Computed values

Compound, Case, Theory, Remark, Result
amorphous InGaZnO4, "O atom (bonded to 3 In and 1 Zn; 3.87 Å from the defect) at an O vacancy (charge 0; the missing O was bonded to 1 In and 3 Zn; nearest metals Zn at 1.7 Å, Zn at 1.9 Å, In at 2.0 Å, Zn at 2.5 Å and Ga at 3.5 Å)", LAK on r2SCAN geometries, such values missed their lab check; a learned potential made the glass; it may ionize in a larger cell, ¹⁷O quadrupolar coupling constant C_Q 3.05 MHz
amorphous In-Ga-Zn oxide (In:Ga:Zn = 2:1:3), "O atom (bonded to 1 Ga and 3 Zn; to 1 In and 3 Zn without the defect; 1.70 Å from the defect) at an O vacancy (charge 0; the missing O was bonded to 1 In, 1 Ga and 2 Zn; nearest metals Zn at 1.7 Å, In at 1.7 Å, Ga at 2.0 Å, Zn at 2.4 Å and Zn at 3.5 Å)", r2SCAN meta-GGA, such values missed their lab check; a learned potential made the glass; it may ionize in a larger cell; includes a lasting rearrangement of the glass, ¹⁷O quadrupolar coupling constant C_Q -1.37 MHz; quadrupole asymmetry parameter η 0.20
"amorphous mixed oxide of indium, gallium and zinc in the atomic proportions 1:1:2", "O atom (bonded to 1 In, 1 Ga and 1 Zn at 1.84 to 2.17 Å) (the lower in coupling of 2 such), quenched sample no. 1, free of defects", r2SCAN with semicore states, such values missed their lab check; a learned potential made the glass, ¹⁷O quadrupolar coupling constant C_Q 4.71 MHz
amorphous In-Ga-Zn oxide (In:Ga:Zn = 1:2:1), "O atom (bonded to 3 Ga; 2.92 Å from the defect) at an O vacancy (charge 0; the missing O was bonded to 3 Ga; nearest metals Ga at 1.6 Å, Ga at 1.8 Å, Ga at 2.4 Å, Zn at 2.7 Å and Ga at 3.5 Å)", r2SCAN meta-GGA, such values missed their lab check; a learned potential made the glass, ¹⁷O quadrupolar coupling constant C_Q 5.28 MHz; quadrupole asymmetry parameter η 0.45
"amorphous mixed oxide of indium, gallium and zinc in the atomic proportions 1:3:6", "O atom (bonded to 1 In, 1 Ga and 1 Zn; to 1 In, 1 Ga and 2 Zn without the defect; 1.62 Å from the defect) at interstitial H (charge -1; as a hydroxyl; nearest metals Zn at 2.4 Å, Zn at 2.4 Å, Zn at 2.6 Å, Ga at 2.7 Å and Ga at 2.8 Å)", r2SCAN meta-GGA, "such values missed their lab check; a learned potential made the glass; metals trap two of the electrons, and in HSE06 such forms are almost never as stable as charge +1; includes a lasting rearrangement of the glass; the sign means little, as η is near 1", ¹⁷O quadrupolar coupling constant C_Q 3.85 MHz; quadrupole asymmetry parameter η 0.94
"amorphous mixed oxide of indium, gallium and zinc in the atomic proportions 3:1:2", "O atom (bonded to 1 In, 1 Ga and 1 Zn; 2.90 Å from the defect) at an O vacancy holding one H (charge -1; as H on metal; the missing O was bonded to 3 In; nearest metals In at 1.5 Å, In at 2.2 Å, Ga at 2.5 Å, In at 2.7 Å and In at 3.5 Å)", LAK on r2SCAN geometries, "such values missed their lab check; a learned potential made the glass; it may ionize in a larger cell; metals trap two of the electrons, and in HSE06 such forms are almost never as stable as charge +1; includes a lasting rearrangement of the glass", ¹⁷O quadrupolar coupling constant C_Q 3.44 MHz
"amorphous mixed oxide of indium, gallium and zinc in the atomic proportions 1:1:4", "O atom (bonded to 1 Ga and 3 Zn; 2.81 Å from the defect) at an O vacancy holding one H (charge -1; as H on metal; the missing O was bonded to 4 Zn; nearest metals Zn at 1.1 Å, Zn at 1.6 Å, Zn at 2.2 Å, Zn at 3.2 Å and Zn at 3.3 Å)", r2SCAN meta-GGA, "such values missed their lab check; a learned potential made the glass; metals trap two of the electrons, and in HSE06 such forms are almost never as stable as charge +1; includes a lasting rearrangement of the glass", ¹⁷O quadrupolar coupling constant C_Q -1.88 MHz; quadrupole asymmetry parameter η 0.79
"amorphous mixed oxide of indium, gallium and zinc in the atomic proportions 10:1:1", "O atom (bonded to 3 In and 1 Zn; 3.55 Å from the defect) at interstitial H (charge -1; as a hydroxyl; nearest metals In at 2.6 Å, In at 2.6 Å, In at 2.6 Å, In at 2.7 Å and In at 3.4 Å)", LAK on r2SCAN geometries, "such values missed their lab check; a learned potential made the glass; it may ionize in a larger cell; metals trap two of the electrons, and in HSE06 such forms are almost never as stable as charge +1", ¹⁷O quadrupolar coupling constant C_Q -1.03 MHz